Computed values

SevenNet-0 (machine-learned potential) predicts that a neutral missing B atom in AlB<sub>3</sub>P<sub>4</sub> (P-43m) (32-atom host supercell, chemical potentials taken from the elemental phases) has a defect formation energy of 1.03 eV.
PBE+D3(BJ) predicts that Sb at the Se position in 1T-HfSe<sub>2</sub> (substitution level 1/18) (remark: doubtful) has a substitution energy of 2.39 eV.